{"formula": "rhombohedral CuNbO3", "sg": "R3c", "xc": "DFT (r2SCAN)", "m_h* along the heaviest direction [mₑ]": 5.14, "splitting between the top two valence bands at the VBM [eV]": 0.20, "minimum interband spacing to the next-higher band over near-edge electron states [eV]": 0.67, "minimum VB1–VB2 splitting over states near the VBM [eV]": 0.00, "N_v*K* (electrons)": 5.7}